Q: What does WC give for monoclinic Al2 Cu1 Ti3 in P2/m, no. 10?
A: The DOS within ~0.4 eV of E<sub>F</sub> is 0.953 states/eV per atom.

Q: What does GGA-PBEsol give for trigonal Al2 As6 Ga3 In1 in P3m1, no. 156 (-0.5% biaxial strain in the (11-20) plane)?
A: The E<sub>strained</sub> − E<sub>unstrained</sub> is 0.563 meV/atom and the ⟨σ<sub>∥</sub>⟩ (tension positive) is -0.709 GPa.

Task: estimate the HSEsol result for CsSb2Se4 in P-1 (+3% biaxial strain in the (001) plane, other dimensions held) (remark: doubtful: the step to a band edge, which was taken from another method's bands, may not hold here).
Answer: calculated E<sub>gap</sub> 1.48 eV

Q: What does PET-OMat-S (machine-learned potential) give for a nanosheet of In1 S1 Sc1 Te2 (+1% biaxial strain in its plane) (remark: without LO-TO splitting)?
A: The highest Γ-point phonon frequency is 258 cm-1.

Q: What does MS2 give for orthorhombic Al1 Au1 H4 in Cmmm, no. 65?
A: The DOS within ~0.2 eV of E<sub>F</sub> is 0.048 states/eV per atom.

Task: estimate the GGA-PBEsol result for tetragonal C2 Ta1 W1 in P4/mmm, no. 123 (-1.2% biaxial strain in the (001) plane) (remark: doubtful).
Answer: E<sub>strained</sub> − E<sub>unstrained</sub> 9.173 meV/atom

Task: estimate the rev-vdW-DF2 result for trigonal C2 Ge1 Si3 in P3m1, no. 156.
Answer: cell parameter a 3.031 Å, lattice constant c 21.10 Å, density 3.580 g/cm^3 and mean NN distance 1.981 Å

Q: What does MACE-MPA-0 (machine-learned potential) give for Mo2Al2CN3 in P3m1 (remark: without LO-TO splitting)?
A: The highest Γ-point phonon frequency is 614 cm-1.

Q: What does r²SCAN give for hexagonal Pb1 S2 V1 in P6<sub>3</sub>/mmc, no. 194 (-2% biaxial strain in the (11-20) plane)?
A: The relative change in the (11-20) interplanar spacing is 0.952 %.

Task: estimate the GGA-PBEsol result for monoclinic Ag6 Cr1 Ge1 S8 in Pm, no. 6 (-2% biaxial strain in the (010) plane).
Answer: atomic volume 20.9 Å^3/atom

Q: What does GGA-PBEsol give for HfZrNb2O8 in P-4m2 (-3% biaxial strain in the (001) plane) (remark: doubtful)?
A: The DOS within ~0.4 eV of E<sub>F</sub> is 0.544 states/eV per atom.

Q: What does DFT-LDA give for monoclinic Al1 As1 Ga3 P3 in Cm, no. 8 (+3% biaxial strain in the (001) plane, other dimensions held)?
A: The harmonic mean of the directional hole effective masses is 0.178 m0, the E<sub>strained</sub> − E<sub>unstrained</sub> is 21.95 meV/atom and the ⟨σ<sub>∥</sub>⟩ (tension positive) is 5.368 GPa.

Task: estimate the PBE+U result for tetragonal F4 K1 Na1 Ni1 in I4mm, no. 107 (+2.4% biaxial strain in the (001) plane).
Answer: largest local spin magnetic moment μ<sub>spin</sub> 1.850 Bohr magnetons

Q: What does GFN1-xTB (tight binding) give for rhombohedral MoS<sub>2</sub> (+3.6% uniaxial strain along [11-20], other dimensions held) (remark: doubtful: it relaxed to a cell whose proportions differ from the given one's by over 8%)?
A: The E<sub>strained</sub> − E<sub>unstrained</sub> is 9.998 meV/atom and the tension-positive uniaxial stress is 4.797 GPa.

Q: What does GGA-PBEsol give for rhombohedral Al4 In1 P5 in R3m, no. 160?
A: The atomic volume is 21.7 Å^3/atom.

Q: What does PET-OMat-S (machine-learned potential) give for PtCu2Al in R3m?
A: The C11 is 248.0 GPa, the C12 is 132.6 GPa, the C13 is 102.5 GPa, the C33 is 274.6 GPa and the C44 is 27.20 GPa.

Task: estimate the rev-vdW-DF2 result for trigonal Br1 I1 Pb1 in P3m1, no. 156 (+1.6% biaxial strain in the (0001) plane, other dimensions held).
Answer: lowest Γ-point phonon frequency excluding acoustic modes (imaginary reported as negative) 57.21 cm-1

Q: What does GGA-PBEsol give for rhombohedral Al1 Ga2 In1 Se6 in R3, no. 146 (-0.8% biaxial strain in the (0001) plane)?
A: The calculated E<sub>gap</sub> is 0.00 eV.

Q: What does r2SCAN+D3(BJ) give for trigonal Ga1 In2 S3 Se1 in P3m1, no. 156 (+1.5% uniaxial strain along [11-20])?
A: The atomic volume is 24.7 Å^3/atom.

Task: estimate the BLYP result for orthorhombic Ag1 In1 Sn1 in Imm2, no. 44 (remark: doubtful: it includes the strain energy of another functional's geometry).
Answer: enthalpy of formation 0.26 eV atom⁻¹

Q: What does GGA-PBE give for cubic K1 O3 Ta1 in Pm-3m, no. 221?
A: The density is 6.808 g/cm^3, the mean NN distance is 2.181 Å, the cell parameter a is 4.029 Å and the average Ta-site bond length (6 nearest neighbors) is 2.014 Å.
In experiments on it, the density is 7.012 g/cm³ (cubic perovskite) and a = 3.989 Å (perovskite, cubic, 298 K).

Q: What does GGA-PBEsol give for HfZrO4 in Pc (-1.6% uniaxial strain along [001])?
A: The cell parameter a is 5.073 Å, the cell parameter along the b axis is 5.061 Å, the lattice constant c is 5.156 Å, the density is 8.372 g/cm^3, the mean NN distance is 2.065 Å and the minimum first-shell coordination distance d<sub>min</sub> of O is 2.034 Å.

Task: estimate the PET-OMAD-S (machine-learned potential) result for rhombohedral Al1 Mg4 Sb1 in R-3m, no. 166.
Answer: C44 24.43 GPa, VRH Poisson's ratio 0.245, speed of sound (longitudinal, polycrystalline) 5.198 km/s, polycrystalline shear wave velocity 3.022 km/s and Debye temperature Θ<sub>D</sub> from the average sound velocity 342.1 K

Q: What does r²SCAN give for TiVCN in P4/mmm?
A: The DOS within ~0.2 eV of E<sub>F</sub> is 0.519 states/eV per atom and the Fermi velocity averaged over the Fermi surface is 4.864 10⁵ m/s.

Q: What does MACE-MPA-0 (machine-learned potential) give for Cr3Pb in Pm-3n?
A: The atomic volume is 14.9 Å^3/atom.

Q: What does PBE+D3 give for cubic BSb?
A: The harmonic mean of the directional hole effective masses is 0.210 m0.

Task: estimate the EAM (force field) result for trigonal Co3 Cu3 Ni4 in P3m1, no. 156 (-1% biaxial strain in the (0001) plane).
Answer: E<sub>strained</sub> − E<sub>unstrained</sub> 2.551 meV/atom and ⟨σ<sub>∥</sub>⟩ (tension positive) -3.711 GPa

Q: What does rSCAN give for tetragonal C1 Hf1 N1 Nb1 in P4/mmm, no. 123?
A: The DOS within ~0.2 eV of E<sub>F</sub> is 0.341 states/eV per atom and the Fermi velocity averaged over the Fermi surface is 8.482 10⁵ m/s.

Task: estimate the RPBE+D3 result for cubic In1 La1 Li2 in Fm-3m, no. 225 (remark: without LO-TO splitting).
Answer: highest Γ-point phonon frequency 299 cm-1

Task: estimate the r2SCAN+D3(BJ) result for CaMgS2 in R-3m (remark: doubtful: it includes the strain energy of another functional's geometry).
Answer: enthalpy of formation -2.14 eV atom⁻¹

Task: estimate the GGA-PBE result for tetragonal Al1 Nb1 O6 Sr2 in P4/mmm, no. 123.
Answer: enthalpy of formation -2.94 eV atom⁻¹

Task: estimate the GGA-PBEsol result for tetragonal Bi1 Cs1 O6 Zr2 in P4/mmm, no. 123.
Answer: density 7.190 g/cm^3, mean NN distance 2.227 Å, cell parameter a 4.163 Å, lattice constant c 8.267 Å and average Cs-site bond length (12 nearest neighbors) 3.094 Å